DFT results

According to DFT (PBEsol), tetragonal V2RhGa [I4/mmm, No. 139] has a DOS near EF (about ±0.4 eV) of 0.766 states/eV per atom.
At the r2SCAN+SOC level, a neutral V_Zn center in tetragonal TiPtNiZn [I-4m2, No. 119] (32-atom supercell) (remark: doubtful: the average over energy may be far from the value at the Fermi level itself, and can even change the other way) shows a DOS near EF (about ±0.4 eV) of 0.459 states/eV per atom.
According to r2SCAN meta-GGA, a Pb_Bi center (site 2 of 3) in monoclinic Sc3Bi2Se [C2/m, No. 12] (on 1 of 12 sublattice sites) has a DOS near EF (about ±0.4 eV) of 0.412 states/eV per atom.
At the WC level, cubic MgRuCoSi [F-43m, No. 216] shows a DOS near EF (about ±0.4 eV) of 0.668 states/eV per atom.
At the DFT (PBEsol) level, rhombohedral CrSnO2 [R-3m, No. 166] shows a DOS near EF (about ±0.4 eV) of 0.178 states/eV per atom, a spin polarisation near the Fermi level of 29.47 % and a maximum spin magnetic moment on a single atom of 2.554 μ_B.
According to DFT (PBEsol), a Hg_Au center (site 2 of 2) in orthorhombic Au3Cu [Pmmn, No. 59] (on 1 of 24 sublattice sites) has a DOS near EF (about ±0.4 eV) of 0.298 states/eV per atom.
At the vdW-DF2 level, orthorhombic La4SbSe3 [Pmmm, No. 47] shows a DOS near EF (about ±0.4 eV) of 0.646 states/eV per atom.
According to HSE06 hybrid DFT, a P_C center (next to 2 Mo, 1 Ti and 3 Zr) in triclinic Zr2TiMoC4 [P-1, No. 2] (on 1 of 16 sublattice sites) has a DOS near EF (about ±0.4 eV) of 0.204 states/eV per atom.
At the DFT-LDA level, Sb substituting for Sn (site 2 of 3) in Ba2Rh3IrSn4 [P-4m2] (1 in 16) shows a DOS near EF (about ±0.4 eV) of 0.641 states/eV per atom.
At the DFT-LDA level, a Sb_In center in Cu3Au-type Ni3In (on 1 of 8 sublattice sites) shows a DOS near EF (about ±0.4 eV) of 1.188 states/eV per atom, a total magnetic moment per cell of 3.438 μ_B and a maximum spin magnetic moment on a single atom of 0.156 μ_B.
According to HSE06 hybrid DFT, a neutral Sc_Ge center in rhombohedral Sc2GeTe [R-3m, No. 166] (28-atom supercell) has a DOS near EF (about ±0.4 eV) of 0.378 states/eV per atom.
At the HSE12s level, a neutral V_Nb center in trigonal Ta2NbC3 [P-3m1, No. 164] (48-atom supercell) shows a DOS near EF (about ±0.4 eV) of 0.255 states/eV per atom.